{"formula": "H–O bond cleavage in adsorbed OH on Ru(10-15), leaving H* and O*", "xc": "rev-vdW-DF2", "remark": "not checked against measurements", "ΔE_rxn (species adsorbed separately) [eV]": -0.39}